First-principles data

1. RbCaAt3 (P6_3/mmc): r2SCAN+D3(BJ)-ATM (remark: without LO-TO splitting) highest zone-center phonon frequency 233 cm-1
2. CsNaTe (P-6m2): SCAN formation energy -1.1 eV/atom
3. Cs2Rb3H5 (C2/m): mTASK computed smallest direct gap 6.851 eV
4. K3Ag2AuCl6 (C2/m): DFT-LDA (remark: doubtful: it includes the strain energy of another functional's geometry) formation energy -1.2 eV/atom
5. KRbSrZn2Se4 (Cm): r2SCAN+D4 (remark: doubtful: it includes the strain energy of another functional's geometry) formation energy -1.4 eV/atom
6. Ti2Se3 (R-3c): GGA-PBEsol volume 20 Å³/atom
7. Mg3Pb4S7 (R-3m), +0.75% uniaxial strain along [0001]: r²SCAN energy relative to the unstrained cell 0.361 meV/atom, uniaxial stress, positive in tension 0.667 GPa
8. TaNb3Au (Cmmm): GGA-PBEsol longitudinal speed of sound in a polycrystal 4.515 km/s, transverse speed of sound in a polycrystal 1.962 km/s, elastic Debye temperature 254.9 K
9. LiCu3 (Pm-3m): TM density of states within about 0.4 eV of the Fermi level 0.299 states/eV per atom
10. MgCd2ZnS4 (R3m): GGA-PBEsol elastic constant C13 43.65 GPa, elastic constant C33 107.5 GPa, elastic constant C44 16.92 GPa, Poisson's ratio (Hill average) 0.356, longitudinal speed of sound in a polycrystal 4.711 km/s, transverse speed of sound in a polycrystal 2.226 km/s
11. OsGa3 (P4_2/mnm), at 9 GPa: GGA-PBEsol computed band gap 0.5 eV
12. Ca2MgAl2Se6 (P1): HSE computed band gap 2.7 eV
13. Ca2Mg2Se3S (Amm2): GGA-PBEsol volume 24 Å³/atom
14. Ta3NbTe8 (R-3m): rVV10 volume 28 Å³/atom
15. K2NaLiZn2S4 (C222): GGA-PBEsol mean electron effective mass 0.25 m_e
16. MgCu4Sn (F-43m), -2% biaxial strain in the (001) plane: HSE computed band gap 0.0 eV
17. SrRhSn (P4/nmm): HISS computed band gap 0.0 eV
18. AuCd2InS4 (I-42m): SevenNet-0 (machine-learned potential) formation energy -0.5 eV/atom
19. MoSiGe (P3_212), at 6 GPa: HSE lattice constant a 4.628 Å, lattice constant c 6.603 Å, density 7.998 g/cm³, mean distance to the nearest neighbour 2.570 Å, shortest distance from Si to its first shell of neighbours 2.569 Å, longest distance from Si to its first shell of neighbours 2.685 Å
20. BeInAlSe2S2 (C2): MACE-MPA-0 (machine-learned potential) formation energy -0.8 eV/atom
21. Hg2SSe (Pmn2_1), on the lattice of Cd2SSe: r²SCAN mean distance to the nearest neighbour 2.569 Å, mean distance from the Hg site to its 4 nearest neighbours 2.601 Å
22. BTaO4 (F-43m): GGA-PBEsol static dielectric constant 5
23. NbWTa2Si4 (Pmm2): HISS computed band gap 0.0 eV
24. wurtzite cadmium selenide, -1.5% biaxial strain in the (11-20) plane, other dimensions held: r²SCAN mean distance to the nearest neighbour 2.630 Å, shortest distance from Se to its first shell of neighbours 2.630 Å, longest distance from Se to its first shell of neighbours 2.635 Å
25. HfZr2 (P6/mmm): HISS density of states within about 0.2 eV of the Fermi level 0.506 states/eV per atom, mean Fermi velocity 3.503 10⁵ m/s
26. Na4HCl2Br (P2/m): PET-OMAD-S+D3(BJ) (machine-learned potential) volume 21 Å³/atom
27. MoTiSiC3 (P3m1): GGA-PBEsol lowest optical phonon at the zone centre (negative if imaginary) 66.05 cm⁻¹
28. CdBe3S3Se (Pmm2), -1.5% uniaxial strain along [100]: MACE-MPA-0 (machine-learned potential) lowest optical phonon at the zone centre (negative if imaginary) 67.58 cm⁻¹
29. SiGeO4 (Cc): r²SCAN (remark: doubtful: two programs disagree under PBEsol) mean distance to the nearest neighbour 1.638 Å
30. Ta2Ti2CN3 (Pm): MACE-MPA-0 (machine-learned potential) (remark: without LO-TO splitting) highest zone-center phonon frequency 564 cm-1
31. Fe2CoGe (P4/mmm): PET-OMat-S (machine-learned potential) formation energy -0.1 eV/atom
32. CuGaCl4 (I-4), +2% biaxial strain in the (001) plane, other dimensions held: r²SCAN mean distance to the nearest neighbour 2.219 Å, shortest distance from Ga to its first shell of neighbours 2.199 Å, longest distance from Ga to its first shell of neighbours 2.199 Å